Calculations on the (110) B2 VTc surface (t_film = 10.6 Å) with GGA-PBEsol yield a work function of 4.74 eV. Calculations on the (001) Zr4N5 surface [C2/m, No. 12] (t_film = 6.8 Å) with GGA-PBEsol yield a work function of 3.82 eV. Calculations on the (101) SrCa2Au3 surface [P4/mmm, No. 123] (t_film = 3.4 Å) with r²SCAN+SOC yield a work function of 3.04 eV. Calculations on the (11-20) NiAuSn6 surface [R-3, No. 148] (t_film = 12.7 Å) with HSE yield a work function of 4.28 eV. With r²SCAN, we obtain for the (100) BaAg2Al2 surface [I4/mmm, No. 139] (t_film = 8.9 Å) a work function of 3.18 eV. With rVV10, we obtain for a slab cut parallel to the (100) plane of Mg4Pt2Ga3 (about 14 Å thick, orientation given in the ordered crystal's axes, with lithium in place of the outermost magnesium) a work function of 3.23 eV. With DFT-LDA, we obtain for a 2D sheet of VSnS4 [P2/c, No. 13] (1 monolayer) a work function of 6.06 eV. With GGA-PBEsol, we obtain for the (001) Rh2Ni3 surface [Immm, No. 71] (t_film = 6.4 Å) a work function of 4.81 eV. Calculations on the (111) surface of Hf2Rh6C [Fm-3m] (18.3 Å film) with r²SCAN yield a work function of 5.16 eV. With r²SCAN, we obtain for the (11-20) PtCu4Ga surface [P-3m1, No. 164] (t_film = 4.1 Å) a work function of 4.57 eV. With HSEsol, we obtain for the (10-10) BaIrO3 surface [P6_3mc, No. 186] (t_film = 9.9 Å) a work function of 3.51 eV. With DFT-LDA, we obtain for a slab cut parallel to the (010) plane of Co2Pt2NiAl (about 7 Å thick, orientation given in the ordered crystal's axes, with iron in place of the outermost aluminum) a work function of 5.00 eV. Calculations on the (110) IrIn3 surface [Pnma, No. 62] (t_film = 5.5 Å) with GGA-PBEsol yield a work function of 4.34 eV. Calculations on the (100) HfCrN surface [P4/nmm, No. 129] (t_film = 7.7 Å) with r²SCAN (remark: doubtful) yield a work function of 3.92 eV. Calculations on the (101) HfTaGe surface [P4/nmm, No. 129] (t_film = 10.2 Å) with rev-vdW-DF2 yield a work function of 3.61 eV. With optB86b-vdW, we obtain for a (10-10) film of PdAuSb2 (about 15 Å thick, with Bi for the outermost Sb) a work function of 4.24 eV.